First-principles data

Calculations on adsorbed SiCl on Ni/Si-terminated NiSi(111) with rev-vdW-DF2 yield a shortest silicon-silicon bond from adsorbate to surface of 2.37 angstrom, a shortest Si-Ni distance (adsorbate Si, surface Ni) of 2.52 angstrom and a Si–Cl bond distance in the adsorbate of 2.10 angstrom.